Simulation summary

| Formula | Symmetry | Theory | Result |
|---|---|---|---|
| CuAlSeS | Cc, No. 9 | r²SCAN | ρ_calc 4.21 g/cm3; signed distance to the hull of all other phases (positive above) 5 meV atom⁻¹; cohesion energy 4.10 eV atom⁻¹ |
| ScPd₂Al₃ | P6/mmm, No. 191 | r²SCAN | modulus of elasticity in shear 72 GPa; modulus of elasticity in tension 183 GPa |